Calculations on neutral antisite indium on the copper sublattice in 3R-CuInO2 (pure-element reservoirs, 28-atom supercell) with DFT (LDA) (remark: doubtful: it includes the strain energy of another functional's geometry) yield an E_form of -0.38 eV.
Calculations on a neutral tellurium vacancy defect in Pt1 Te1 in #166 (28-atom supercell, Pt-rich conditions) with rev-vdW-DF2 yield an E_form of 1.77 eV.